* K₄Bi₃SbS₄Se₄ in Cm, #8: PBEsol mixing energy relative to KBiSSe and KSbSSe in the Cm structure 2.281 meV atom⁻¹